First-principles data

Task: estimate the ωB97M(2)//PBE0-D3(BJ) result for the gas-phase reaction Pt(CH3)3Cp → Pt(CH3)3 + Cp (remark: not checked against measurements; far from the other functionals).
Answer: enthalpy of reaction at 298 K 344.0 kJ/mol

Task: estimate the ωB97M-V//ωB97X-D3(BJ) result for the gas-phase reaction Al(CH3)3 + SiH3OSiOSiH3 → Al(Si(CH3)(OSiH3)2)(CH3)2 (second reactant: a molecular model of a twofold Si, which is a silylene; surface modeled: silica) (remark: not checked against measurements; the new group bends back onto the metal, which a surface may not allow).
Answer: ΔH_rxn at 298 K -120.6 kJ/mol, molar Gibbs energy change on reaction at 100 °C and a pressure of 1 bar -50.8 kJ/mol, molar Gibbs energy change on reaction at 200 °C and a pressure of 1 bar -32.0 kJ/mol, molar Gibbs energy change on reaction at 300 °C and a pressure of 1 bar -13.4 kJ/mol and molar Gibbs energy change on reaction at 400 °C and a pressure of 1 bar 5.1 kJ/mol

Task: estimate the r2SCAN-D4//PBE0-D3(BJ) result for the gas-phase reaction SbH2(NEt2) → SbH3 + EtN=CHMe (remark: not checked against measurements).
Answer: enthalpy of reaction at 298 K 46.8 kJ/mol

Task: estimate the PW6B95-D3(BJ)//ωB97X-D3(BJ) result for the gas-phase ligand exchange WF6 + SiH2Cl2 → WHF5 + SiHCl2F (remark: not checked against measurements).
Answer: ΔH_rxn at 298 K 28.0 kJ/mol

Q: What does CCSD(T)//ωB97X-D3(BJ) give for the gas-phase insertion WCl5 + SiH2 → W(SiH2Cl)Cl4 (remark: the same calculation in ωB97M-V missed its lab check on transition metals' reaction enthalpies; strong spin-orbit coupling is left out; the bond is only partly broken in the product)?
A: The ΔH_rxn at 298 K is -249.1 kJ/mol.

Q: What does ωB97M-V//PBE0-D3(BJ) give for the gas-phase reaction C6H6 → cyclo[CCHCHCHCHCH] + H?
A: The enthalpy of reaction at 298 K is 474.0 kJ/mol.

Q: What does rev-vdW-DF2//PBE0-D3(BJ) give for the gas-phase reaction CFCOH → CHF + CO (remark: not checked against measurements)?
A: The enthalpy of reaction at 298 K is 81.9 kJ/mol.

Q: What does CCSD(T)//PBE0-D3(BJ) give for the gas-phase reaction PbH4 → PbH2 + H2 (remark: not checked against measurements)?
A: The enthalpy of reaction at 298 K is -22.1 kJ/mol.

Task: estimate the ωB97M-V//PBE0-D3(BJ) result for the gas-phase reaction CoCp(chd) + NH3 → Co(NH2)(chd) + CpH (chd: 1,3-cyclohexadiene) (remark: not checked against measurements; unsure, as CCSD(T) disagrees; a ground state's spin is unsure).
Answer: enthalpy of reaction at 298 K 166.7 kJ/mol, G(products) − G(reactants) at 298 K and 1 bar 148 kJ/mol, G(products) − G(reactants) at 500 K and 1 bar 134 kJ/mol and G(products) − G(reactants) at 700 K and 1 bar 120 kJ/mol

Q: What does r2SCAN-D4//PBE0-D3(BJ) give for the gas-phase reaction Nb(OEt)5 → Nb(OH)(OEt)4 + C2H4 (remark: not checked against measurements)?
A: The enthalpy of reaction at 298 K is 66.3 kJ/mol.

Task: estimate the ωB97M-V//PBE0-D3(BJ) result for the gas-phase reaction AlH2(CH3CH(CH3)O) → AlH2(CH3) + CH3CHO (remark: not checked against measurements).
Answer: enthalpy of reaction at 298 K 174.1 kJ/mol

Q: What does ωB97M(2)//PBE0-D3(BJ) give for the gas-phase reaction BaCp2 + H2O → BaCp(OH) + CpH (remark: not checked against measurements)?
A: The enthalpy of reaction at 298 K is 69.5 kJ/mol.

Q: What does CCSD(T)//PBE0-D3(BJ) give for the gas-phase reaction Al(CH3CH(CH3)O)(N(CH3)2)2 → AlH(CH3CH(CH3)O)(N(CH3)2) + CH3NCH2 (remark: not checked against measurements)?
A: The enthalpy of reaction at 298 K is 161.7 kJ/mol.

Task: estimate the rev-vdW-DF2//PBE0-D3(BJ) result for the gas-phase reaction CH3CH2CCH → CH3CHCCH + H (remark: not checked against measurements).
Answer: enthalpy of reaction at 298 K 352.0 kJ/mol

Q: What does r2SCAN-D4//ωB97X-D3(BJ) give for the vapor-phase abstraction reaction of HfI₄ with hydrogen atoms producing HfI₃ and HI (remark: the same calculation in ωB97M-V missed its lab check on transition metals' reaction enthalpies; strong spin-orbit coupling is left out)?
A: The ΔH_rxn at 298 K is 52.8 kJ/mol.

Q: What does CCSD(T)//PBE0-D3(BJ) give for the gas-phase reaction SeH(OiPr) → Se + iPrOH (remark: not checked against measurements)?
A: The enthalpy of reaction at 298 K is 89.9 kJ/mol.

Q: What does ωB97M-V//ωB97X-D3(BJ) give for the gas-phase reaction Ru(C2H5)Cp(CO)2 + cyclo[NHSiH2NHSiH2] → Ru(NHSiH2NHSiH2CH2CH3)Cp(CO)2 (second reactant: a molecular model of a silazane ring of two Si; surface modeled: silicon nitride) (remark: not checked against measurements; a structure keeps a stray imaginary mode)?
A: The ΔH_rxn at 298 K is -27.6 kJ/mol, the molar Gibbs energy change on reaction at 100 °C and a pressure of 1 bar is 33.5 kJ/mol, the molar Gibbs energy change on reaction at 200 °C and a pressure of 1 bar is 51.2 kJ/mol, the molar Gibbs energy change on reaction at 300 °C and a pressure of 1 bar is 68.9 kJ/mol and the molar Gibbs energy change on reaction at 400 °C and a pressure of 1 bar is 86.6 kJ/mol.

Task: estimate the ωB97M-V//ωB97X-D3(BJ) result for the gas-phase oxidative addition MoHCp(CO)2 + NH3 → MoH2(NH2)Cp(CO)2 (remark: this method missed its lab check on transition metals' reaction enthalpies; a species has a lower, rearranged form).
Answer: ΔH_rxn at 298 K -13.3 kJ/mol, molar Gibbs energy change on reaction at 100 °C and a pressure of 1 bar 43.5 kJ/mol, molar Gibbs energy change on reaction at 200 °C and a pressure of 1 bar 58.4 kJ/mol, molar Gibbs energy change on reaction at 300 °C and a pressure of 1 bar 73.1 kJ/mol and molar Gibbs energy change on reaction at 400 °C and a pressure of 1 bar 87.4 kJ/mol

Q: What does r2SCAN-D4//ωB97X-D3(BJ) give for the gas-phase reaction MoOF4 + cyclo[OSiH2OSiH2] → MoO(OSiH2OSiH2F)F3 (second reactant: a molecular model of a siloxane ring of two Si; surface modeled: silica) (remark: not checked against measurements; the new group bends back onto the metal, which a surface may not allow)?
A: The ΔH_rxn at 298 K is -183.5 kJ/mol.

Q: What does r2SCAN-D4//PBE0-D3(BJ) give for the gas-phase reaction Ru(CO)5 → Ru(CO)4 + CO (remark: the same calculation in ωB97M-V missed its lab check)?
A: The enthalpy of reaction at 298 K is 145.1 kJ/mol.

Task: estimate the CCSD(T)//PBE0-D3(BJ) result for the gas-phase reaction TiCp2Cl2 + H2O → TiCpCl2(OH) + CpH (remark: not checked against measurements).
Answer: enthalpy of reaction at 298 K 11.3 kJ/mol

Q: What does ωB97M-V//PBE0-D3(BJ) give for the gas-phase reaction GaCl2(NHtBu) → GaCl2(NH2) + Me2C=CH2 (remark: not checked against measurements)?
A: The enthalpy of reaction at 298 K is 63.8 kJ/mol, the G(products) − G(reactants) at 298 K and 1 bar is 12 kJ/mol, the G(products) − G(reactants) at 500 K and 1 bar is -25 kJ/mol and the G(products) − G(reactants) at 700 K and 1 bar is -63 kJ/mol.

Q: What does CCSD(T)//PBE0-D3(BJ) give for the gas-phase reaction SnH3(NMe2) → SnH2 + HNMe2 (remark: not checked against measurements)?
A: The enthalpy of reaction at 298 K is 64.0 kJ/mol.

Task: estimate the ωB97M(2)//PBE0-D3(BJ) result for the gas-phase reaction Ni(dmap)2 → Ni(CH3NCH2CH(CH3)O)(dmap) + CH3 (dmap: 1-dimethylamino-2-propoxide) (remark: not checked against measurements; a ground state's spin is unsure).
Answer: enthalpy of reaction at 298 K 283.5 kJ/mol

Q: What does CCSD(T)//PBE0-D3(BJ) give for the gas-phase reaction In(vinyl)3 → InH(vinyl)2 + C2H2 (remark: not checked against measurements)?
A: The enthalpy of reaction at 298 K is 153.4 kJ/mol.

Task: estimate the ωB97M(2)//PBE0-D3(BJ) result for the gas-phase reaction Te(NEtMe)2 → Te(NHMe)(NEtMe) + C2H4 (remark: not checked against measurements).
Answer: enthalpy of reaction at 298 K 82.5 kJ/mol

Q: What does PBE0-D3(BJ) give for the gas-phase reaction Ga(OtBu)3 → Ga(OH)(OtBu)2 + Me2C=CH2 (remark: not checked against measurements)?
A: The enthalpy of reaction at 298 K is 67.2 kJ/mol and the reaction entropy at a temperature of 298 K and a pressure of 1 bar is 201 J/(mol K).

Q: What does PBE0-D3(BJ) give for the gas-phase reaction Mg(OEt)2 + NH3 → Mg(NH2)(OEt) + EtOH (remark: not checked against measurements)?
A: The enthalpy of reaction at 298 K is 57.8 kJ/mol and the reaction entropy at a temperature of 298 K and a pressure of 1 bar is 30 J/(mol K).

Q: What does ωB97M-V//PBE0-D3(BJ) give for the gas-phase reaction SiH3(NMe2) + H2O → SiH2(NMe2)(OH) + H2?
A: The enthalpy of reaction at 298 K is -96.4 kJ/mol, the G(products) − G(reactants) at 298 K and 1 bar is -88 kJ/mol, the G(products) − G(reactants) at 500 K and 1 bar is -82 kJ/mol and the G(products) − G(reactants) at 700 K and 1 bar is -78 kJ/mol.

Task: estimate the optB88-vdW//PBE0-D3(BJ) result for the gas-phase reaction Si(CH3)3(N(CH3)2) → Si(CH3)3(NCH3) + CH3.
Answer: enthalpy of reaction at 298 K 334.7 kJ/mol

Task: estimate the PW6B95-D3(BJ)//ωB97X-D3(BJ) result for the gas-phase formation of SiCl₃NHNH₂ and HCl from SiCl₄ and N₂H₄ by protonolysis.
Answer: ΔH_rxn at 298 K 13.0 kJ/mol

Task: estimate the r2SCAN-D4//PBE0-D3(BJ) result for the gas-phase reaction Ti(OiPr)4 + H2 → TiH(OiPr)3 + iPrOH (remark: not checked against measurements).
Answer: enthalpy of reaction at 298 K 153.7 kJ/mol